a bilayer of α-In2Se3-type In2S3 (fourfold side up) on α-In2Se3-type In2S3 (fourfold side down) in AbBcA AcBbA stacking, under a vertical pressure of 1 GPa, sites lettered from the bottom, anions in capitals / optB86b-vdW (remark: not checked against measurements; a layer's own planes slip at some shifts, so it may keep its form only by symmetry) / energy (enthalpy) relative to AbBcA BaCcB stacking: 164.01 meV per unit cell / van der Waals gap (distance between facing atomic planes): 3.499 Å